Simulation summary

compound & symmetry & case & theory & remark & result \\
\hline
LaAg3Si2 & Cmmm & - & r2SCAN & - & electrical resistivity at 300 K 32.5 μΩ cm \\
sodium manganese trichloride & R-3 & (11-20)-plane biaxial strain: +3%, cell clamped out of plane & r2SCAN & - & magnetization M 1.00 Bohr magnetons per atom \\
zinc antimonide (ZnSb2) & Pna2_1 & - & r2SCAN & - & average volume per atom 31.2 Å³/atom \\
strontium palladium fluoride (SrPdF6) & Fm-3m & - & r2SCAN & without LO-TO splitting & highest Γ-point phonon frequency 620 cm^-1 \\
AlKSiO4 & I-4 & - & PET-MAD-S 1.6 (machine-learned potential) & - & lowest zone-center optical phonon frequency (negative if imaginary) 82.02 cm^-1 \\
hafnium zirconium silicide (HfZrSi) & Ima2 & - & BEEF-vdW & - & E_form -0.76 eV/atom \\
ordered Mg0.5Cd0.5Te & P-4m2 & (001) in-plane biaxial strain of +3% & r2SCAN+D3(BJ) & - & elastic strain energy 6.627 meV per atom; mean in-plane stress σ∥ (positive = tensile) 1.031 GPa \\
In4N3P & P3m1 & - & GFN1-xTB (tight binding) & without LO-TO splitting & highest Γ-point phonon frequency 423 cm^-1 \\